Calculated properties

Task: estimate the r²SCAN result for the (11-20) facet of NiCuF6 in R-3, no. 148 (9.7-Å-thick slab) (remark: doubtful).
Answer: ⟨d_NN⟩ 1.793 Å, film thickness t from the outermost nuclear positions 10.22 Å and separation of the closest pair of atoms 1.714 Å

Q: What does r²SCAN+SOC give for MgYAu2 in P4/mmm, no. 123?
A: The electronic density of states near the Fermi level (within about 0.4 eV) is 0.455 states/eV per atom.

Q: What does r²SCAN give for NbCo4Al in F-43m, no. 216?
A: The a is 6.689 Å.

Q: What does HSE give for the (100) surface of Mo3Al8 in C2/m (13.5 Å film)?
A: The work function φ is 4.01 eV.

Q: What does GGA-PBEsol give for the (100) surface of CaRuRhC2 in I-4m2 (11.1 Å film)?
A: The electronic density of states near the Fermi level (within about 0.2 eV) is 0.415 states/eV per atom.

Q: What does LDA give for In2Sn2BiSb in P-4m2, no. 115 (remark: doubtful: it includes the strain energy of another functional's geometry)?
A: The ΔE_mix vs. F-43m InSnBi and F-43m InSnSb is -1.021 meV atom⁻¹.

Q: What does rev-vdW-DF2 give for the (111) surface of Mg6Ga2N in Fm-3m (14.9 Å film) (remark: doubtful: it includes the strain energy of another functional's geometry)?
A: The surface energy is 0.74 J/m2.

Task: estimate the PET-OMat-S (machine-learned potential) result for the neutral point defect Al_Ti in Ti2Co3Al in P4/mmm, no. 123 (24-atom host supercell, chemical potentials taken from the elemental phases).
Answer: ΔE_f -0.55 eV

Q: What does HISS give for CoCu2Al4 in C2/m?
A: The calculated band gap E_g is 0.00 eV.

Q: What does r²SCAN give for the (100) surface of Ti3Ta in Imm2 (7.0 Å film)?
A: The electronic density of states near the Fermi level (within about 0.2 eV) is 1.286 states/eV per atom.

Q: What does r²SCAN give for Li4ZnCdGe2S8 in Amm2?
A: The electron band mass is 0.32 m₀.

Q: What does WC give for the (001) surface of La2NiAgZn in P21/m (13.8 Å film)?
A: The electronic density of states near the Fermi level (within about 0.2 eV) is 0.787 states/eV per atom.

Q: What does optB88-vdW give for Zr3TiTa2Ge4 in Amm2, no. 38?
A: The formation energy is -0.58 eV/atom.

Task: estimate the evGW0@r²SCAN result for Mg8SiGe3 in Pm-3m, no. 221.
Answer: calculated band gap E_g 0.48 eV

Q: What does r²SCAN give for the (010) surface of Li3Tl2Br5 in C2/m (6.3 Å film)?
A: The surface energy is 0.23 J/m2.

Q: What does HSE give for the (110) facet of MnPtCuAl in F-43m, no. 216 (4.2-Å-thick slab) (remark: doubtful: it includes the strain energy of another functional's geometry)?
A: The surface energy is 1.30 J/m2.

Q: What does vdW-DF2 give for the (100) facet of SrAu2SnS4 in I222, no. 23 (6.5-Å-thick slab)?
A: The EA is 4.10 eV.

Task: estimate the TASK result for the (100) facet of SrYAgSe3 in P21/m, no. 11 (8.0-Å-thick slab).
Answer: IP 5.64 eV

Task: estimate the r²SCAN+SOC result for FeN2 in Pnnm, no. 58.
Answer: electronic density of states near the Fermi level (within about 0.4 eV) 0.729 states/eV per atom and highest spin moment of any atom 0.000 μ_B

Q: What does HSE give for the (110) facet of Ca2Sn2AsP in P4mm, no. 99 (11.8-Å-thick slab)?
A: The electronic density of states near the Fermi level (within about 0.2 eV) is 0.215 states/eV per atom.

Q: What does mBEEF give for a neutral P-on-In antisite (next to 2 P and 2 Sb) in In2Ga8P5Sb5 in Cm (40-atom cell, from the pure elements) (remark: doubtful: it includes the strain energy of another functional's geometry)?
A: The ΔE_f is 2.09 eV.

Task: estimate the GGA-PBEsol result for Ga5P4Sb in I-4, no. 82.
Answer: calculated band gap E_g 1.26 eV

Task: estimate the GGA-PBEsol result for a neutral La vacancy in LaPt in Cmcm (24-atom cell).
Answer: electronic density of states near the Fermi level (within about 0.4 eV) 0.643 states/eV per atom

Task: estimate the GGA-PBEsol result for the (0001) facet of Pt2AuTe3 in P-3m1, no. 164 (5.1-Å-thick slab).
Answer: electronic density of states near the Fermi level (within about 0.2 eV) 0.362 states/eV per atom

Q: What does r²SCAN+D3(BJ) give for the (11-20) surface of Zr4AsN2S in P-6m2 (8.4 Å film)?
A: The surface energy is 2.11 J/m2.

Q: What does HSE12s give for the (110) facet of Cs5HF4 in I4/m, no. 87 (6.7-Å-thick slab)?
A: The calculated band gap E_g is 3.23 eV.

Task: estimate the r²SCAN result for the (010) facet of Ag2HgSiSeTe3 in Cm, no. 8 (13.1-Å-thick slab).
Answer: IP 5.58 eV

Q: What does MACE-MPA-0 (machine-learned potential) give for the point defect Ir_Pt in PtAl5 in I4/mcm, no. 140 (1 in every 4 substituted)?
A: The substitutional energy is -0.33 eV.

Q: What does OFR2 give for Mg4Pt2Ga3 in C2/m (remark: doubtful: it includes the strain energy of another functional's geometry)?
A: The formation energy is -0.53 eV/atom.

Task: estimate the r²SCAN result for the neutral point defect V_Ta in TaRuCo in P63/mmc, no. 194 (36-atom host supercell, chemical potentials taken from the elemental phases).
Answer: ΔE_f 2.41 eV

Q: What does GGA-PBEsol give for Zr5Te4 in I4/m, no. 87?
A: The electronic density of states near the Fermi level (within about 0.4 eV) is 0.650 states/eV per atom.

Task: estimate the MS0 result for N substituting for Se in 2H-NbSe2 in P63/mmc (1 in 16) (remark: doubtful: the cells may differ in a second way, such as a distortion that only some of them made, so their differences needn't come from the stated change).
Answer: electronic density of states near the Fermi level (within about 0.4 eV) 0.641 states/eV per atom